First-principles data

| formula | symmetry | system | functional | remark | result |
|---|---|---|---|---|---|
| bare Pt(111) surface | - | Si atom (in Cl3Si; bonded to 3 Cl, and to Pt of the surface) of the adsorbed product of the step SiCl4 → SiCl3* + Cl*, adsorption density 0.94 nm⁻² | r²SCAN on r²SCAN+rVV10 geometries | the program warned about the relaxation's electronic state; the product may have lower forms | ground-state Bader charge of Si 2.67 e; Bader atomic charge q(Si) in the core-hole final state, hole charge counted 1.74 e; core-hole-induced increase in the adsorbate's Bader electron count (overestimates CT) 1.21 |
| F-covered Si(100)-p(2×1) with all dimers doubly occupied (one F per dimer Si) | - | surface Si atom (bonded to F and 3 Si, and to N of the adsorbate; 1.1 Å below the adsorbate-free surface's top heavy atom) beside intact adsorbed Sn(NMe2)4, adsorption density 0.85 nm⁻² | r²SCAN on r²SCAN+rVV10 geometries | at best metastable, as a reacted form is lower | ground-state Bader charge of Si 1.36 e; Bader atomic charge q(Si) in the core-hole final state, hole charge counted 0.28 e |
| β-Si$_{3}$N$_{4}$ (0001) facet functionalized with NH$_{2}$ at 6.0/nm² and NH at 6.0/nm² | - | Si atom (in H8NSi3; bonded to 2 H and N, and to N of the surface) of the adsorbed product of the step N-H* + SiH3(NSi2H6) → N-SiH2(NSi2H6)* + H2, adsorption density 0.67 nm⁻² | r²SCAN on r²SCAN+rVV10 geometries | the product may have lower forms | ground-state Bader charge of Si 2.87 e; Bader atomic charge q(Si) in the core-hole final state, hole charge counted 2.43 e; core-hole-induced increase in the adsorbate's Bader electron count (overestimates CT) 0.34 |
| 4H-SiC | P63mc | Ga on Si's site next to a vacancy of C, 4H polytype, charge -1, on the C site with 4 Si at 1.89 Å and the Si site with 4 C at 1.89 to 1.90 Å, atom: Si with 3 C at 1.88 to 1.97 Å, 1.9 Å from the defect | r²SCAN | the vacancy's electrons may be shared out unevenly | ground-state Bader charge of Si 1.80 e; shift in the QTAIM atomic charge of Si from its value in the defect-free crystal -0.96 e |